Computed values

C4H12N2O10P2V2 in P21/c by r²SCAN+U+rVV10 → bulk modulus K 49 GPa
orthorhombic Ca2Sn by r2SCAN → bulk modulus K 33 GPa
Ba3SiO in Pm-3m by r²SCAN+rVV10 → bulk modulus K 45 GPa
cubic Laves phase DyMn2 by r2SCAN → bulk modulus K 56 GPa [experimental value: bulk modulus 63.2 GPa (C15)]
TiPd6Te in P4/mmm by r2SCAN → bulk modulus K 157 GPa
Nb4Pt5Sn5 in I-4 by r2SCAN → bulk modulus K 150 GPa
La2RhS in Cmcm by r²SCAN+rVV10 → bulk modulus K 83 GPa
Ti3RhAl2C in Fd-3m by r2SCAN → bulk modulus K 178 GPa
CaAg3Pd4O12 in Im-3 by r2SCAN → bulk modulus K 195 GPa
Ba2Pt6GeB in R-3m by r2SCAN → bulk modulus K 126 GPa
MnRh4ZnGa2 in P4/mmm by r2SCAN → bulk modulus K 203 GPa
BaCaCo2Fe2O7 in P1 by r²SCAN+U → bulk modulus K 102 GPa